First-principles data

DD-PBE0 run on orthorhombic SO₂ (space group Aea2), at 1 GPa finished: calculated band gap = 6.49 eV
GAM run on triclinic Rh₂FeS₄ (space group P1̄), +2% uniaxial strain along [001] finished: calculated band gap = 0.00 eV
HSE06 run on rhombohedral Na₈SF₆ (space group R3̄) finished: calculated band gap = 4.25 eV
HISS run on W3Co2Al3 (space group P-62m), +1.2% biaxial strain in the (11-20) plane finished: calculated band gap = 0.00 eV